Cl2Mg3O6Te2 [No. 12] was studied in r2SCAN+rVV10, where its hole mass 8° off [101] equals 1.3 mₑ, its effective hole mass parallel to b equals 8.3 mₑ and its hole mass 4° off [10−1] equals 11 mₑ.
FeAs2O7 [C2] was studied in HSE, where its calculated electronic band gap equals 0.16 eV.
Within r²SCAN, Zr5Fe2Sb [I4/mcm] is found to have a largest magnetic moment from the spin density integrated over an atomic sphere of 2.34 Bohr magnetons and a ΔE (lowest non-altermagnetic order minus lowest altermagnetic order) of -133 meV per magnetic atom.
Within HSE, Br2F6OsRb3 [No. 164] is found to have a calculated minimum vertical gap between the valence and conduction bands of 2.82 eV.
Sr6RhPt [Amm2] was studied in r2SCAN+rVV10, where its spectral reflectance R(λ) at 450 nm equals 46 %, its spectral reflectance R(λ) at 550 nm equals 52 %, its spectral reflectance R(λ) at 633 nm equals 54 % and its spectral reflectance R(λ) at 650 nm equals 55 %.
Within r²SCAN, intermetallic Sr3Cu2In4 [No. 12] is found to have a bare Drude plasma energy of 3.27 eV, a minimum Drude plasma frequency over polarization directions of 2.33 eV, a lowest plasmon frequency of 10.86 eV, a plasmonic FOM (−Re ε/Im ε) at 633 nm of 0.63, a total solar absorptance of an opaque surface of 41 % and a visible light transmittance of a 10 nm film of 34 %.
Within r2SCAN+rVV10, BrCeH [No. 166] is found to have a calculated electronic band gap of 0.00 eV.
Within r2SCAN+rVV10, ordered LaSb0.5P0.5 [No. 123] is found to have a principal component of the electric field gradient at the antimony site of -1.04 ×10²¹ V/m², a η of the EFG at Sb of 0.00, a Sb NQCC (absolute value) of 13.7 MHz, a frequency of the uppermost Sb NQR line of 4.10 MHz, a principal component of the electric field gradient at the phosphorus site of 0.28 ×10²¹ V/m² and a η of the EFG at P of 0.00.